The (101) surface of AgGaSTe (I212121) (Te-terminated, with Ga beneath, from the bulk band edges) was studied in r2SCAN+rVV10, where its ionization potential (IP) equals 5.51 eV.
The (111) surface of Cu2GeS2Se2Zn (Fmm2) (terminated by half a plane of Zn, with S beneath, from the bulk band edges) was studied in r2SCAN, where its electron affinity (EA) equals 4.93 eV.
lapieite (CuNiS3Sb) was studied in r2SCAN, where its E_f equals -0.39 eV/atom.
Within HSE06, a substitutional Al impurity at the Zr site adjacent to a substitutional N impurity at the O site (AlZr–NO) in monoclinic zirconia (remark: Al_Zr–N_O(+6) has rearranged away from the named sites; Al_Zr–N_O(+6) may not be converged; shallow levels aren't counted) is found to have a highest charge state in which the defect is stable of 6 e.
A vacant C site (VC) in ZnC6H2O4N2·2H2O (P-1) (Wyckoff 2i, x = 0.09, y = 0.88, z = 0.38, at equilibrium with the decomposition phases) was studied in r2SCAN+rVV10 with HSE06 band edges, where its formation energy at the VBM for charge state +1 equals -0.15 eV and its formation energy at the VBM for charge state 0 equals 0.12 eV.
F on O's site in PbB4O7 (Pmn21) (site 2a at 0 0.76 0.39) was studied in HSE06 (remark: further charges may be stable), where its (+1/−1) CTL above the VBM equals 4.90 eV and its (+1/−1) CTL below the CBM equals 0.72 eV.
Li on Ca's site in BaCaGa4O8 (Imm2) was studied in r2SCAN with HSE06 band edges, where its unpaired electron number in the q = +1 state equals 0.00, its unpaired electron number in the q = 0 state equals 1 and its unpaired electron number in the q = -1 state equals 0.00.
A vacant W site (VW) in 2H-tungsten disulfide (P63/mmc) was studied in HSE06 (remark: shallow levels aren't counted), where its highest charge state in which the defect is stable equals 0 e.
Within HSE06, the (210) surface of polar orthorhombic hafnium oxide (Pca21) (HfO-terminated, with HfO and O beneath, from the bulk band edges) is found to have an ionization potential (IP) of 7.74 eV.
Within r2SCAN, MgZnO2 (P3m1) is found to have a Mg–O nearest-neighbor distance of 1.96 angstrom and a Zn–O nearest-neighbor distance of 1.98 angstrom.
Within HSE06, Zn migration by the interstitial mechanism in Y2O3 (bixbyite, charge +2) (remark: this method missed its lab check) is found to have an E_mig for diffusion in three dimensions of 0.81 eV.
A neutral vacant N site (VN) in Mg3N4SiSr (I41/a) (Wyckoff site 16f, x = 0.08, y = 0.07, z = 0.69, N-rich chemical potential) was studied in r2SCAN, where its defect formation energy without geometry optimisation equals 4.81 eV and its ΔM_net equals 1 Bohr magnetons.
Within DD-RSH-CAM, Zn on the Te site (ZnTe) in MgTe3Zn2 (Cc) (4a site at (0.37, 0.24, 0.63)) is found to have a (+2/+1) CTL above the VBM of 1.29 eV, a (+2/+1) CTL below the CBM of 1.83 eV, a (+1/0) CTL above the VBM of 1.33 eV, a (+1/0) CTL below the CBM of 1.79 eV, a (0/−1) CTL above the VBM of 2.05 eV and a (0/−1) CTL below the CBM of 1.08 eV.
A substitutional F impurity at the O site (FO) in B3Ca4KO9 (Ama2) (4b (0.25 0.03 0.59), allowed μ_i giving the lowest defect E_form) was studied in r2SCAN with HSE06 band edges, where its defect formation energy with E_F halfway between the VBM and CBM equals 0.47 eV.
Within HSE06, the (101) surface of Cu4Te4Ti (I-42m) (terminated by half a plane of Cu, with Te beneath, from the bulk band edges) is found to have an ionization potential (IP) of 5.10 eV.
Within r2SCAN+U, the (010) surface of K2Mn(SO4)2·2H2O (P-1) (H-terminated, with O beneath) is found to have an average surface stress (f_xx + f_yy)/2 (positive in tension) of 0.2 N/m.
Al on Ti's site in Ti3Sn7O20 (Cmmm) (site 2a at 0 0 0) was studied in HSE06 (remark: further charges may be stable), where its (0/−1) CTL above the VBM equals 0.56 eV and its (0/−1) CTL below the CBM equals 3.14 eV.
Within r2SCAN with HSE06 band edges, a substitutional O impurity at the As site (OAs) in AsRhSb (P21/c) (at the defect's most favorable μ limit) (remark: further charges may be stable) is found to have a defect formation energy with E_F halfway between the VBM and CBM of 1.85 eV.
Within r2SCAN with HSE06 band edges, a substitutional Mg impurity at the Al site (MgAl) in Al2O7Si2 (C2/c) (remark: further charges may be stable) is found to have an unpaired electron number in the q = 0 state of 1 and an unpaired electron number in the q = -1 state of 0.00.
Within r2SCAN, the (111) surface of UV2Al20 (Fd-3m) (ending in U over 3 Al and, on the other side, ending in 3 Al over 3 Al and 6 Al) is found to have a mean E_surf of 1.22 J m-2 and an isotropic part of the mean tensile surface stress of 2.0 N/m.
A vacant vanadium site (Va_V) in tetragonal scheelite bismuth vanadate was studied in r2SCAN with HSE06 band edges, where its unpaired electron number in the q = +3 state equals 0.00, its unpaired electron number in the q = +2 state equals 3, its unpaired electron number in the q = -1 state equals 2 and its unpaired electron number in the q = -5 state equals 0.00.
The (001) surface of BaGd2O5Pd (P4/mbm) (terminated by half a plane of O, with Gd2O beneath, from the bulk band edges) was studied in HSE06, where its electron affinity (EA) equals 2.86 eV.
Within r2SCAN with HSE06 band edges, Zr on the Sr site (ZrSr) in O8Sr2Zr3 (C2/m) (remark: further charges may be stable) is found to have a zero-phonon line (ZPL) for hole capture at q = +1 of 4.54 eV, a relaxation energy E_rel (hole capture, initial charge +1) of 1.02 eV, an average phonon energy for hole capture in charge state +1 of 63 meV, a S (Huang–Rhys, lower bound) for h⁺ capture at q = +1 of 16.1, a classical NMP hole-capture barrier (initial charge state +1) of 3.06 eV and an emission peak energy for radiative hole capture in charge state +1 of 3.53 eV.
The (210) surface of ditantalum silicide (Pnma) (Si-terminated, with Ta beneath) was studied in r2SCAN, where its displacement of surface silicon atoms away from the middle of the slab equals 0.06 angstrom.